Calculated properties

Within r2SCAN+rVV10, the Hf-Cu-Rh compound Hf$_{2}$CuRh [No. 123] is found to have a N(E) within ~0.2 eV of E$_{F}$ of 0.905 states/eV per atom and a ⟨v$_{F}$⟩ of 3.743 10⁵ m/s. Within PET-MAD-S 1.6 (machine-learned potential), the Y-Sc-Pt-Pd compound Y$_{2}$ScPt$_{6}$Pd$_{3}$ [No. 12] (biaxially strained by +0.75% in the (010) plane) is found to have a strain energy per atom of 1.354 meV/atom and an average in-plane stress (tensile positive) of 1.728 GPa.